crystal & space group & case & method & surface energy [J/m2] \\
\hline
GaTe & P-3m1 & (0001) surface & r2SCAN+rVV10 & 0.12 \\